First-principles data

[WC] Sr₂ZnReO₆ in I4/m: total magnetic moment per atom = 0.10 Bohr magnetons per atom